Computed values

Calculations on a germanium-vacancy complex in c-Si (charge 0, atom: Si with 3 Si at 2.35 to 2.42 Å and 1 Ge at 2.52 Å, 2.5 Å from the defect) with PBEsol ΔSCF on r2SCAN geometries (remark: such values missed their lab check; the ground state's spin is unsure; one k-point can split like atoms by about 0.3 eV; the frozen core may make Si's shifts 10 to 20% too large) yield a core-level Si 2p binding-energy shift (relative to the perfect crystal) of 0.06 eV. Calculations on a Si atom (bonded to 3 Si at 2.37 to 2.42 Å; 1.9 Å from the defect's centre; 3.9 Å into the Si from the interface) at a Si vacancy (charge +1; spin moment 1 μB; 4.8 Å into the Si from the interface) in a stack of structural model 3 of SiO2 on (001)-oriented Si with PBEsol ΔSCF on HSE06 geometries (remark: atoms' shifts narrowly missed their lab check; one small model of the interface; the mean of any spin-split line; the frozen core made Si's shifts 12% too large in test molecules) yield a core-level Si 2p binding-energy shift (relative to the mean line inside the Si without the defect) of 0.45 eV. Calculations on a Si atom (bonded to 4 O at 1.60 to 1.63 Å; 4.6 Å from the defect's centre; 4.9 Å into the amorphous SiO2 from the interface at the Si face (0001) of 4H-SiC) at interstitial H (charge +1; 1.6 Å into the amorphous SiO2 from the interface at the Si face (0001) of 4H-SiC) in a stack of nitrided SiO2 on the polar faces of 4H-SiC with r2SCAN ΔSCF on HSE06 geometries (remark: atoms' shifts narrowly missed their lab check; one small model of the interface; the frozen core made Si's shifts 12% too large in test molecules) yield a core-level Si 2p binding-energy shift (relative to the same atom without the defect) of 0.21 eV. With HSE06 ΔSCF on r2SCAN geometries, we obtain for interstitial C next to interstitial H in 4H-SiC (P63mc) (4H polytype, charge +1, on the C site with 4 Si at 1.88 to 1.90 Å, atom: Si with 4 C at 1.83 to 1.87 Å, 1.9 Å from the defect) (remark: such values missed their lab check; the frozen core may make Si's shifts 10 to 20% too large) a core-level Si 2p binding-energy shift (relative to the same site in the perfect crystal) of 0.64 eV and a core-level Si 2p binding-energy shift (relative to the mean over Si's sites in the perfect crystal) of 0.62 eV.